DFT results

| crystal | system | functional | remark | log10(r<sub>net</sub> / s⁻¹) per site at 150 °C, competing reactions neglected | log10(r<sub>net</sub> / s⁻¹) per site at 250 °C, competing reactions neglected | log10(r<sub>net</sub> / s⁻¹) per site at 350 °C, competing reactions neglected | log10(r<sub>net</sub> / s⁻¹) per site at 450 °C, competing reactions neglected |
|---|---|---|---|---|---|---|---|
| Mo(110) surface covered by half a monolayer of oxygen on triply coordinated sites in a (2×1) pattern | reaction HfCp(NMe2)3 → Hf(NMe2)3* + C5H5* (HfCp(NMe2)3 = (cyclopentadienyl)tris(dimethylamido)hafnium), 1.12 nm² cell, gas at 10 Pa | transition-state theory on r2SCAN+rVV10 | this method missed its lab check on sticking probabilities; a higher saddle may lie on the way; crowded by its periodic images; the product can fall back, so it assumes a further step that takes 1 s; the saddle may be that of another motion; with estimated vibrations | 0.2 | 1.4 | 0.5 | -0.7 |